Calculated properties

A C atom (in C5H7O2; bonded to H and 2 C) of reacted acetylacetone (enol) (split into C5H7O2 (on Si) and H (on Si)) on (2×2) adatom and rest-atom reconstruction of bare Si(111) (surface coverage 0.65 nm⁻²) was studied in r2SCAN ΔSCF on r2SCAN+rVV10 geometries (remark: not checked against measurements; the real surface's full reconstruction is left out; other products may be lower), where its initial-state part of the C 1s shift (relative to C bonded to H and 2 C in gaseous Hacac) equals 1.86 eV.

The reaction MoOCl4 → MoOCl3* + Cl* (dissociative adsorption) on bare Ta(110) (1.23 nm² cell) was studied in r2SCAN+rVV10 (remark: other bonds change too), where its change in the product's energy relative to the separated reactants on including ZPE equals 0.01 eV.

Within rev-vdW-DF2, the reaction Ti(N(CH3)2)2Cl2* → Ti(CH3NCH2)(N(CH3)2)Cl2* + H* on Al-terminated γ-TiAl(110) precovered with 5.8 C2H5 per nm² (1.37 nm² surface supercell) (remark: the surface itself rearranges; may include a further rebuilding of the surface) is found to have a transition-state C–H bond length for the bond being broken of 1.95 angstrom, a magnitude of the TS imaginary frequency with the slab atoms held fixed of 382 cm^-1, a transition-state net Bader charge of the adsorbate of -0.31 e and a zero-point vibrational energy correction to the forward reaction barrier of -0.17 eV.

Within r2SCAN+rVV10//rev-vdW-DF2, the reaction Rh(CH2CHCHCH2)(Cp)* → Rh(Cp)* + CH2CHCHCH2* on Rh(111) precovered with 1.9 (Cp) per nm² (1.57 nm² surface supercell) (remark: the same calculation in rev-vdW-DF2 missed its lab check on clean surfaces' barriers; the barrier may be too high, as the path starts above the reactants' lowest state; DFT didn't follow the whole path; the slab's lower magnetic state isn't used) is found to have a transition-state level on the energy profile, with the gas-phase reactant as zero of -0.80 eV.

Ta diffusion along the Σ7 (21-30)[0001] symmetric tilt grain boundary in hcp Ru was studied in r2SCAN meta-GGA (remark: this method missed its lab check), where its Ta_Ru–V_Ru pair migration barrier along [4-510] equals 2.76 eV.

The Be_i defect in titanium silicon carbide (P63/mmc) was studied in r2SCAN meta-GGA, where its partial charge on beryllium from Bader analysis equals 1.10 e, its local magnetic moment on Be equals 0 μB, its defect relaxation volume equals 4.1 Å^3, its d_min(Be-Si) equals 2.12 angstrom and its d_min(Be-Ti) equals 2.64 angstrom.

Within TASK on r2SCAN geometries, magnesium-doped SiGe (F-43m) with a dopant concentration of 3.7×10²⁰ atoms/cm³ (1.56% of the germanium replaced) (neutral dopants arranged periodically in an ordered alloy, fixed undoped r2SCAN cell, without spin-orbit interaction) (remark: not checked against measurements; its carriers are neither clearly free nor bound) is found to have a conduction-band shift ΔEc relative to the undoped crystal, aligned at the host cores of 0.035 eV, a CBM spectral weight of 98 %, a Mg contribution to the conduction band minimum of 0.1 % and a CB edge exchange splitting (minority spin minus majority spin) of 0.010 eV.

Within ωB97M-V/SMD//B3LYP-D4, the transition state in the aqueous oxidation of the Si-H bond of SiH(CH3)2-H (a cluster model of hydrogen-rich SiC or SiCO) by peracetic acid (3 further explicit waters, etchant at 1 mol/L, one-step oxidation; at this point: Si-O forms, H-O forms, Si-H breaks, O-O breaks and 2 H transfers) (remark: probably too high, as this functional overestimates saddles with a long O-O bond) is found to have a Si-H Wiberg bond order (bond to the leaving group) of 0.61, an IAO partial charge of the central Si of 1.11 e, an IAO charge q(H) of the leaving atom of -0.06 e and a bond order (Wiberg) of the nascent Si–O bond of 0.10.

A B atom (in B2H6; bonded to 4 H) of reacted B2H6 (rearranged) on (0001) face of wurtzite-structure ZnO after hydroxylation, carrying 5.6 OH bridges per nm² (surface coverage 0.92 nm⁻²) was studied in r2SCAN+rVV10 (remark: the slab has an unscreened polarization field; other products may be lower), where its min. B-H bond distance equals 1.20 angstrom, its longest B–H bond equals 1.31 angstrom and its height relative to the topmost heavy atom of the surface before adsorption equals 1.4 angstrom.

Within DD-PBE0 on HSE06 geometries, Sc on Hf's site next to Zr on Hf's site in monoclinic HfO2 (P21/c) (charge 0, spin 1/2, about C1 symmetry, nucleus: O with 3 Hf at 2.03 to 2.16 Å, 2.76 Å from the atom with the most spin) is found to have an isotropic part of the ¹⁷O hyperfine tensor of -8.18 MHz, an anisotropic part b of the ¹⁷O hyperfine interaction (A∥ = a_iso + 2b) of -9.73 MHz, a ¹⁷O quadrupolar coupling constant CQ of -1.25 MHz and a ∫(ρ↑ − ρ↓) dV over the atom's Voronoi cell of 0.056 electrons.

the P-4m2 phase of Si3Ge with bismuth substituted for 1.04% of its silicon atoms (3.8×10²⁰ dopants per cm³) (ordered-alloy crystal, periodically repeated neutral dopant, C2v site next to 2 Si and 2 Ge, fixed undoped r2SCAN cell, no spin–orbit coupling) was studied in LAK on r2SCAN geometries (remark: the same calculation in HSE06 missed its lab check; another form is close in energy, and other methods may prefer it; the sampled k-points may miss some valleys), where its optical effective mass of the undoped host with the same number of electrons added in a jellium background equals 0.440 mₑ and its unscreened plasma frequency of the undoped host with the same number of electrons in a jellium background equals 1.09 eV.

Within harmonic transition-state theory on RPBE//rev-vdW-DF2, the reaction Al(CH3CH(CH2)CH3)(CH3O)* → Al(CH3CH(CH2)CH3)* + CH3O* on Al-terminated D023-ZrAl3(110) is found to have a log10(kf/s⁻¹) at 200 °C of 5.8, a log10(kf/s⁻¹) at 300 °C of 6.9, a log10(kf/s⁻¹) at 400 °C of 7.7 and a log₁₀(k_−1/s⁻¹), reverse step, per site with θ = 1 for each reacting adsorbate, T = 300 °C of 8.0.

A Na_Sr-Na_Sr pair in tetragonal strontium titanate (charge -1, spin 1/2, about C1 symmetry, nucleus: Sr with 12 O at 2.59 to 2.93 Å, 2.79 Å from the atom with the most spin) was studied in HSE06 hybrid DFT (remark: this charge is never the stable one; some of the distortion may be the host's own), where its electric quadrupole coupling constant of strontium-87 equals -8.73 MHz, its EFG asymmetry parameter η equals 0.30, its ∫(ρ↑ − ρ↓) dV over the atom's Voronoi cell equals -0.003 electrons, its site-projected net spin of s character (PAW sphere) equals -0.002 electrons and its Nd↑ − Nd↓ in the atom's PAW sphere equals -0.002 electrons.

the splitting of surface-bound TiF4 into adsorbed TiF3 and one fluorine adatom on the aluminum-terminated (110) face of Al3Ti precovered with 17.9 titanium atoms per square nanometer (1.4 nm² surface supercell) was studied in optB88-vdW//rev-vdW-DF2 (remark: the same calculation in rev-vdW-DF2 missed its lab check on clean surfaces' barriers; the surface itself rearranges; the program warned about an electronic state), where its transition-state level on the energy profile, with the gas-phase reactant as zero equals -5.27 eV and its transition-state destabilization relative to the clean surface, both energies referenced to the gas (positive = less stable) equals -3.82 eV.

Within PBEsol on r2SCAN geometries, an extra Ru atom in amorphous Ta50N32O18 (relaxed from the largest voids, mean over sites) (remark: the same calculation in r2SCAN missed its lab check; a learned potential made the glass; an estimate, as the glass settled further at some sites; other atoms move most in some hops; the glass settled further at some sites; single hops understate the barrier to diffusion) is found to have a solution energy at the saddle point of the lowest-barrier hop, relative to bulk Ru of 2.28 eV.

An O atom (neighbours Ga at 1.87 Å (which has 4 O), Zn at 1.99 Å (5 O), Zn at 2.03 Å (4 O), In at 2.29 Å (5 O)) in amorphous InGaZnO4 (cooled at 270 K/ps) (defect-free, quenched sample 8, rearranged to a lower form, 1 eV broadening, energy scale calibrated to ZnO's measured peak) was studied in LAK with a full core hole on r2SCAN geometries (remark: such values missed their lab check; a learned potential made the glass), where its O K-edge XANES onset energy at σ = 0.25 Mb equals 532.10 eV, its center of gravity of the O K-edge absorption from 528 to 548 eV equals 538.35 eV, its location of the 1st of 3 maxima in the O K-edge absorption cross-section equals 533.3 eV, its photon energy of O K-edge absorption peak 2 of 3 equals 537.7 eV and its position of the 3rd of 3 oxygen K-edge X-ray absorption peaks equals 544.2 eV.

Within r2SCAN meta-GGA, a V_O-Mg_Si pair in quartz (silica) (P3221) (spin magnetic moments of 1 and 0 μB in charge states +1 and 0, respectively) is found to have a configuration-coordinate difference ΔQ between the q = +1 and q = 0 equilibrium geometries of 1.83 amu^½ Å and a largest single-atom relaxation between charge states +1 and 0 of 0.21 angstrom.

An N atom (bonded to 2 C and Zr, and to Cu of the surface; one of 3 alike) of intact adsorbed ZrCp(NMe2)3 on bare Cu(111) (coverage 0.67 per nm²) was studied in r2SCAN on r2SCAN+rVV10 geometries, where its ground-state QTAIM charge of N equals -1.25 e, its Bader atomic charge q(N) in the core-hole final state, hole charge counted equals -1.20 e and its adsorbate's uptake of Bader electrons in response to core ionisation (overstates the charge transfer) equals 0.56.

Within DD-r2SCAN, the Te_O defect in alpha-alumina (spin magnetic moments of 0 and 1 μB in charge states +2 and +1, respectively) (remark: such values missed their lab check) is found to have a ΔE_rel at q = +2, initial geometry q = +1 of 1.84 eV, a Huang–Rhys factor for lattice relaxation after the charge-state change +1 → +2, evaluated in charge state +2 of 34, an effective vibrational quantum ħΩ at charge +2 along the generalized coordinate Q between charge states +2 and +1 of 47 meV, a ΔE_rel at q = +1, initial geometry q = +2 of 1.97 eV, a Huang–Rhys factor for lattice relaxation after the charge-state change +2 → +1, evaluated in charge state +1 of 43 and an effective vibrational quantum ħΩ at charge +1 along the generalized coordinate Q between charge states +2 and +1 of 40 meV.

Within r2SCAN+rVV10//rev-vdW-DF2, the reaction C2H2* → 2 CH* on Al/Cu-terminated η2-CuAl(001) (axes b < c < a) (remark: not checked against measurements) is found to have a ΔE_rxn (species adsorbed separately) of 0.04 eV.

Within PBE0-D3(BJ) on r2SCAN+rVV10 geometries, the reaction As-Se + H2 → As-H + H-Se of one molecule with one As-Se bond in As2Se3 in the amorphous state (lowest of all such bonds tested) (remark: barely checked against measurements; a learned potential made the glass; probably about 0.2 eV too low, to judge by coupled cluster on molecules) is found to have a transition state energy ETS (referenced to the free gas and pristine glass) of 1.16 eV.

RuF5 adsorbed on Ru/Si-terminated CsCl-type RuSi(110) precovered with 10.3 F per nm² (0.97 nm² cell) was studied in rev-vdW-DF2 (remark: the surface itself rearranges; the layer rearranges into a lower form than its reference; an adsorbed state may be short-lived; the layer has a lower arrangement that the search missed; the search may have missed a lower arrangement of the layer; may include a further rebuilding of the surface; the layer is metastable), where its net QTAIM charge on the adsorbate equals -1.91 e, its ΔΦ (after minus before adsorption) equals 0.35 eV and its upper end of the adsorbate's harmonic vibrational spectrum equals 610 cm^-1.

Within r2SCAN meta-GGA, an O atom (bonded to 3 Ga; to 1 In and 2 Ga without the defect; 1.63 Å from the defect) at an O vacancy (charge +2; the missing O was bonded to 3 Ga; nearest metals Ga at 1.7 Å, Ga at 2.3 Å, Ga at 2.3 Å, Ga at 3.4 Å and Ga at 3.6 Å) in amorphous In-Ga-Zn oxide (In:Ga:Zn = 1:4:1) (remark: not checked against measurements; a learned potential made the glass; without the cell's charged background, about 0.2 eV higher per unit of positive charge; with the core hole its sign may differ) is found to have an O 1s binding energy shift in the initial-state approximation, relative to the O mean in the pristine film of 0.44 eV and a defect-induced initial-state shift in the O 1s binding energy of the same atom of 0.54 eV.

A Zn atom (with a share of the trapped electrons; neighbours O at 1.99, 2.00 and 2.12 Å; nearest metal Ga at 2.43 Å; 2.71 Å from the defect) at interstitial H (charge -1; as a hydroxyl; nearest metals Zn at 2.4 Å, Zn at 2.6 Å, Zn at 2.7 Å, Zn at 2.7 Å and Zn at 2.7 Å) in amorphous GaZnO_x (Ga/Zn = 1/5) was studied in HSE06 on r2SCAN geometries (remark: such values missed their lab check; a learned potential made the glass; metals trap two of the electrons, and in HSE06 such forms are almost never as stable as charge +1; includes a lasting rearrangement of the glass), where its ⁶⁷Zn quadrupole coupling constant (C_Q) equals -22.6 MHz and its EFG asymmetry parameter η equals 0.78.

The ligand transfer F* + AlCl2(CH3) → Cl* + AlFCl(CH3), which hands Cl to a top Zr atom (originally bonded to 6 F) on β-ZrF4(-111) surface (surface unit cell of 1.80 nm²) was studied in r2SCAN+rVV10, where its Bader charge on the reacting Zr atom in the transition state equals 2.84 e, its Bader charge on the reacting F atom in the transition state equals -0.83 e, its Bader charge on the reacting Al atom in the transition state equals 2.47 e and its Bader charge on the reacting Cl atom in the transition state equals -0.70 e.

Within HSE06 hybrid DFT, a Si atom (bonded to 1 H at 1.48 Å, 2 O at 1.62 to 1.64 Å and 1 Si at 2.30 Å; bonded to the added H; at the interface) at interstitial H (charge -1; 1.0 Å into the amorphous SiO2 from the interface) in a stack of film of SiO2 on (001) Si0.5Ge0.5 fully strained to Si (remark: one small model of the interface; the alloy is an ordered stand-in; includes a wider rearrangement of the stack; atoms move off their sites) is found to have a ground-state Si partial charge from intrinsic atomic orbitals of 1.12 e.

An O atom (bonded to 2 In and 2 Zn; 2.58 Å from the defect) at an O vacancy with one H 2.1 Å away (charge -1; as H on metal; the missing O was bonded to 2 Ga and 1 Zn; the metals nearest to the vacant site are Ga at 1.4 Å, Ga at 1.4 Å, Zn at 2.1 Å, In at 3.1 Å and Zn at 3.1 Å) in amorphous phase of In-Ga-Zn-O with 1:1:2 cation stoichiometry was studied in HSE06 on r2SCAN geometries (remark: such values missed their lab check; a learned potential made the glass; metals trap two of the electrons, and in HSE06 such forms are almost never as stable as charge +1), where its NQCC C_Q for ¹⁷O equals 1.72 MHz.

Within ωB97M-V/C-PCM//B3LYP-D4, aqueous acid attack by H3O⁺ on cluster-modeled SiO2 (Si(OH)2F-OSi(OH)3) with hydrolytic Si-O bond rupture (plus 2 explicit H2O, etchant conc. 1 M, proceeding associatively on a path other than the lowest found) (remark: this method missed its lab check; probably too high, as the hydronium must stay beside the bond) is found to have a largest free energy barrier at 25 °C measured from the reactants or any preceding minimum of 84.0 kJ mol⁻¹.

Within r2SCAN meta-GGA, the Pt_C defect in tantalum hemicarbide (P-3m1) (remark: not checked against measurements) is found to have a Pt impurity formation energy, referenced to bulk Pt and diamond of 6.61 eV.

An N atom (bonded to N and 3 Ti of the surface) of adsorbed atomic N on TiN(111) with a complete NH monolayer at the would-be N positions (surface coverage 1.08 nm⁻²) was studied in PBEsol ΔSCF on r2SCAN+rVV10 geometries (remark: not checked against measurements; an idealized termination; a bond of the surface opens), where its shift in N 1s core ionisation energy (binding energy plus adsorbate-free surface work function) relative to nitrogen attached to 3 H in NH3 gas equals -5.32 eV.

A V_Al-N_O pair in rhombohedral lanthanum aluminate (R-3c) (charge +2, atom: Al with 5 O at 1.78 to 1.88 Å, 3.6 Å from the defect) was studied in r2SCAN meta-GGA, where its Al Bader charge q (ground state) equals 2.50 e and its change in Al Bader charge relative to the perfect crystal equals -0.02 e.

Within r2SCAN meta-GGA, potassium on the titanium site in tetragonal perovskite barium titanium oxide (remark: the perfect host is probably unstable at 0 K) is found to have a Bader charge of the K atom in charge state +1 of 0.81 e and a Bader charge of the K atom in charge state -3 of 0.76 e.